Computed values

Q: What does HSE06+D3 give for rhombohedral Mg2TeI2 [R3m]?
A: The calculated band gap is 2.43 eV.

Task: estimate the r2SCAN+U result for tetragonal VWO5 (vanadium tungsten oxide) [P4/nmm].
Answer: formation energy -2.25 eV per atom

Task: estimate the r2SCAN+rVV10 result for tetragonal BeGeSb2 [I-42d].
Answer: formation energy 0.02 eV per atom

Task: estimate the DFT (PBEsol) result for tetragonal Rb3Zn4As4Br [P4/mmm].
Answer: volume 25.0 Å³ per atom

Task: estimate the a fit to the RPA's screening (on r2SCAN's bands) result for cubic AcAlO3 (actinium aluminum oxide) [Pm-3m].
Answer: inverse range of the screening 1.52 Å⁻¹

Q: What does r2SCAN meta-GGA give for trigonal Na2YO2F [P-3m1] (temperature: 300)?
A: The lattice thermal conductivity in its best direction at 300 K by the Boltzmann equation in r2SCAN is 8.09 W/(m K), the mean lattice thermal conductivity with one isotope of each element at 300 K by the Boltzmann equation in r2SCAN is 6.29 W/(m K), the share of the heat-carrying phonons' scattering that is by four-phonon collisions at 300 K by the Boltzmann equation in r2SCAN is 18.0 %, the free path beyond which half of the heat is carried at 300 K by the Boltzmann equation in r2SCAN is 12.9 nm, the lattice thermal conductivity along a at 300 K by the Boltzmann equation in r2SCAN is 8.09 W/(m K) and the lattice thermal conductivity along b at 300 K by the Boltzmann equation in r2SCAN is 8.09 W/(m K).

Task: estimate the r2SCAN+rVV10 result for Hg2CdZnSeS3 [Pmm2].
Answer: magnetic moment 0.00 μB per atom

Q: What does HSE06 hybrid DFT give for Sb12SiO20 [I-4]?
A: The magnetic moment is 0.00 μB per atom.

Q: What does r2SCAN meta-GGA give for cubic Fe-Co-Rh compound Fe2CoRh(211) [Fm-3m]?
A: The work function is 4.23 eV.

Q: What does r2SCAN meta-GGA give for tetragonal Mg2HgCdZn2As4 [I41cd] (temperature: 300)?
A: The lattice thermal conductivity along c at 300 K by the Boltzmann equation in r2SCAN is 0.41 W/(m K).

Q: What does r2SCAN meta-GGA give for orthorhombic Mg2GeSiN4 [Pmn21]?
A: The density is 3.83 g/cm³, the energy above competing phases is 55 meV/atom and the cohesive energy is 4.89 eV/atom.

Q: What does r2SCAN meta-GGA give for orthorhombic CsBa5Ta4Nb2O18 [Pmmm]?
A: The volume is 13.8 Å³ per atom.